Simulation summary

vdW-DF gives Ga2Ir2La in I4/mmm, #139 a density of states within about 0.2 eV of the Fermi level of 0.454 states/eV per atom.
MACE-MPA-0 (machine-learned potential) predicts that AsPtY in P6_3mc, #186 (remark: without LO-TO splitting) has a highest zone-center phonon of 207 cm-1.
DFT (PBEsol) gives CuFr2I6Mo in Fm-3m, #225 (remark: not the ground state) a Poisson's ratio (Hill average) of 0.367, a longitudinal speed of sound in a polycrystal of 2.493 km/s, a transverse speed of sound in a polycrystal of 1.141 km/s and an elastic Debye temperature of 116.2 K.
MACE-MPA-0 (machine-learned potential) gives In3AlAs3Sb in R3m a bulk modulus of 50 GPa.
PBEsol+DMFT gives C2MoTi in R3m, #160 a largest lasting moment of a d shell in the paramagnet of 0.000 μB, a largest instantaneous moment of a d shell of 1.705 μB and a mass enhancement of the quasiparticles of 1.069.
v2-sregTM predicts that Al5P4Sb in I-4, #82 has a hole mass (harmonic mean over directions) of 0.362 m_e.
r2SCAN+rVV10 predicts that Ca3Co6Lu2Y in Cmmm, #65 has a density of states within about 0.4 eV of the Fermi level of 0.794 states/eV per atom.
DFT (PBEsol) gives S2Se6Sn2WZr in C2/m, #12 a volume of 24.5 Å³/atom.
DFT (PBEsol) predicts that CGe2Si in P-4m2, #115 has a density of states within about 0.2 eV of the Fermi level of 0.069 states/eV per atom.
TASK predicts that CdN6 in C2, #5 (-2.4% uniaxial deformation along [100]) has a calculated band gap of 3.19 eV.
optPBE-vdW gives LiNSTh in R-3m, #166 an elastic Debye temperature of 342.8 K.
DFT (PBEsol) gives HfPd2TiW2 in Imm2, #44 (+1.5% uniaxial deformation along [010]) a lowest optical phonon at the zone centre (negative if imaginary) of -38.70 cm⁻¹.
PET-OMAD-S (machine-learned potential) gives O5Sr2W in C2/c, #15 (biaxial ε∥ = -2.4%, (001) plane) a volume of 14.0 Å³/atom.
PBEsol+D3 gives Al4As4InSb in Imm2, #44 a calculated smallest direct gap of 0.912 eV.
MS-PBEl gives Zr2AuAg in Cmmm a density of states within about 0.2 eV of the Fermi level of 1.026 states/eV per atom and a mean Fermi velocity of 5.049 10⁵ m/s.
rVV10 gives SnSe in Fmm2 (at 3 GPa) a longest distance from Se to its first shell of neighbours of 2.992 Å and a change in volume of -8.130 %.